## the transition state of the gas-phase reaction MoCp2 + C6H5OH → MoH(OC6H5)Cp2, triplet path; second reactant: a molecular model of a phenolic hydroxyl; surface modeled: an oxidised carbon mask, or a resist
ωB97X-D3(BJ) results
distance between the H and O atoms of the bond being broken: 1.63 Å
order of the breaking hydrogen-oxygen bond from Mayer analysis: 0.15
length of the developing molybdenum–hydrogen bond: 1.69 Å
forming-bond Mo-H Mayer BO: 0.67
length of the developing molybdenum–oxygen bond: 2.78 Å
forming-bond Mo-O Mayer BO: 0.22

## reactant complex of the gas-phase protolysis MoO2(acac)2 + H2O2 → MoO2(acac)(OOH) + Hacac, singlet; Hacac: acetylacetone (enol), acac: acetylacetonate
ωB97X-D3(BJ) results
hydrogen–oxygen distance for the bond that the reaction forms: 1.93 Å
Mayer bond order of the H–O bond formed in the reaction: 0.04